r²SCAN+rVV10 predicts that KAuPSe2S (#12) has an average Bader charge of K of 0.85 e, an average Bader charge of Au of -0.03 e, an average Bader charge of P of 0.83 e, an average Bader charge of Se of -0.35 e and an average Bader charge of S of -0.94 e.

r²SCAN+rVV10 gives RbPbMgCl6 (P-31c) an average Bader charge of Rb of 0.89 e, an average Bader charge of Pb of 1.50 e, an average Bader charge of Mg of 1.74 e and an average Bader charge of Cl of -0.69 e.

r²SCAN gives LaYMg4 (F-43m) an average Bader charge of La of 0.80 e, an average Bader charge of Y of 1.09 e and an average Bader charge of Mg of -0.47 e.

r²SCAN gives SrY2GeN4 (#63) an average Bader charge of Sr of 1.51 e, an average Bader charge of Y of 2.01 e, an average Bader charge of Ge of 1.80 e and an average Bader charge of N of -1.83 e.

r²SCAN+rVV10 predicts that lorandite (TlAsS2) has an average Bader charge of Tl of 0.61 e, an average Bader charge of As of 0.84 e and an average Bader charge of S of -0.73 e.

r²SCAN predicts that Mn22CoC6 (Fm-3m) has an average Bader charge of Mn of 0.43 e, an average Bader charge of Co of -0.40 e and an average Bader charge of C of -1.52 e.

r²SCAN+U predicts that MgTi3O6 (#148) has an average Bader charge of Mg of 1.76 e, an average Bader charge of Ti of 2.15 e and an average Bader charge of O of -1.37 e.

r²SCAN gives ScZnSn (P63/mmc) an average Bader charge of Sc of 1.48 e, an average Bader charge of Zn of -0.43 e and an average Bader charge of Sn of -1.06 e.

r²SCAN+rVV10 gives Ba2UMg2As4 (#12) an average Bader charge of Ba of 1.35 e, an average Bader charge of U of 1.68 e, an average Bader charge of Mg of 1.58 e and an average Bader charge of As of -1.88 e.

r²SCAN gives Au5Sn (#2) an average Bader charge of Au of -0.17 e and an average Bader charge of Sn of 0.86 e.

r²SCAN predicts that FeNi9Ge2 (#123) has an average Bader charge of Fe of 0.55 e, an average Bader charge of Ni of -0.10 e and an average Bader charge of Ge of 0.19 e.

r²SCAN predicts that La5Pd2Bi (#140) has an average Bader charge of La of 1.09 e, an average Bader charge of Pd of -1.83 e and an average Bader charge of Bi of -1.78 e.

r²SCAN gives Ca2Au15Bi2 (R-3m) an average Bader charge of Ca of 1.52 e, an average Bader charge of Au of -0.26 e and an average Bader charge of Bi of 0.41 e.

r²SCAN gives Rh3ZnC (Pm-3m) an average Bader charge of Rh of 0.06 e, an average Bader charge of Zn of 0.56 e and an average Bader charge of C of -0.75 e.

r²SCAN+rVV10 gives C8H12FNO4S (#2) an average Bader charge of C of 0.25 e, an average Bader charge of H of 0.17 e, an average Bader charge of O of -1.30 e, an average Bader charge of N of -1.29 e, an average Bader charge of S of 3.20 e and an average Bader charge of F of -0.72 e.

r²SCAN gives KTl (#64) an average Bader charge of K of 0.71 e and an average Bader charge of Tl of -0.71 e.

r²SCAN predicts that BaRh5P3 (Cmcm) has an average Bader charge of Ba of 1.31 e, an average Bader charge of Rh of -0.14 e and an average Bader charge of P of -0.21 e.

r²SCAN+rVV10 predicts that K3WOS3Cl (#29) has an average Bader charge of K of 0.85 e, an average Bader charge of W of 2.14 e, an average Bader charge of O of -1.05 e, an average Bader charge of S of -0.93 e and an average Bader charge of Cl of -0.84 e.

r²SCAN+rVV10 predicts that CuGaI4 (#82) has an average Bader charge of Cu of 0.39 e, an average Bader charge of Ga of 1.02 e and an average Bader charge of I of -0.35 e.

r²SCAN gives Hf3NbRu4 (#47) an average Bader charge of Hf of 1.57 e, an average Bader charge of Nb of 1.12 e and an average Bader charge of Ru of -1.46 e.

r²SCAN gives Sr3Al2P4 (#15) an average Bader charge of Sr of 1.46 e, an average Bader charge of Al of 2.13 e and an average Bader charge of P of -2.16 e.

r²SCAN gives HfNbMo4 (#65) an average Bader charge of Hf of 1.15 e, an average Bader charge of Nb of 0.51 e and an average Bader charge of Mo of -0.42 e.

r²SCAN predicts that Sc2NiCu (#123) has an average Bader charge of Sc of 1.49 e, an average Bader charge of Ni of -1.59 e and an average Bader charge of Cu of -1.39 e.

r²SCAN+U gives CuCoAlO4 (#91) an average Bader charge of Cu of 1.39 e, an average Bader charge of Co of 1.40 e, an average Bader charge of Al of 2.58 e and an average Bader charge of O of -1.35 e.

r²SCAN gives KGdBeF6 (#11) an average Bader charge of K of 0.91 e, an average Bader charge of Gd of 2.37 e, an average Bader charge of Be of 1.78 e and an average Bader charge of F of -0.84 e.

r²SCAN predicts that V3W2Mo (Cmmm) has an average Bader charge of V of 0.60 e, an average Bader charge of W of -0.67 e and an average Bader charge of Mo of -0.47 e.

r²SCAN gives ordered Zr0.5Ti0.5Cr2 (#216) an average Bader charge of Zr of 1.23 e, an average Bader charge of Ti of 1.17 e and an average Bader charge of Cr of -0.60 e.

r²SCAN predicts that Ca8InGa2 (#12) has an average Bader charge of Ca of 1.18 e, an average Bader charge of In of -3.28 e and an average Bader charge of Ga of -3.10 e.

r²SCAN+rVV10 gives BaLaAgTeS2 (#63) an average Bader charge of Ag of 0.09 e, an average Bader charge of Ba of 1.48 e, an average Bader charge of La of 1.86 e, an average Bader charge of Te of -0.96 e and an average Bader charge of S of -1.23 e.

r²SCAN predicts that RaPd(IO3)4 (P1) has an average Bader charge of Ra of 1.75 e, an average Bader charge of Pd of 0.99 e, an average Bader charge of I of 2.67 e and an average Bader charge of O of -1.12 e.

r²SCAN predicts that TmCoC (#131) has an average Bader charge of Tm of 1.75 e, an average Bader charge of Co of -0.06 e and an average Bader charge of C of -1.69 e.

r²SCAN predicts that ZrCr3Ge2 (P63/mmc) has an average Bader charge of Zr of 1.52 e, an average Bader charge of Cr of 0.33 e and an average Bader charge of Ge of -1.26 e.